[HSE06] interstitial H near the interface of amorphous ZrO2 on amorphous Al2O3, 0.3 Å into the amorphous Al2O3 from interface 2, bonded to 1 O at charge +1, bonded to 2 Zr at charge -1 (remark: one site in one model; the H stays a proton, with its electrons on the stack's own atoms; this method missed its lab check): 91Zr isotropic hyperfine interaction at the main spin-bearing atom, charge state 0 = -31.8 MHz
[HSE06] V_O + S near the interface of o-Hf0.5Zr0.5O2(100) on amorphous SiO2, 0.7 Å into the orthorhombic Hf0.5Zr0.5O2 from interface 1 (remark: one site in one model; the defect moves or rebonds away from this site; this method missed its lab check): 91Zr isotropic hyperfine interaction at the main spin-bearing atom, charge state +5 = -130.2 MHz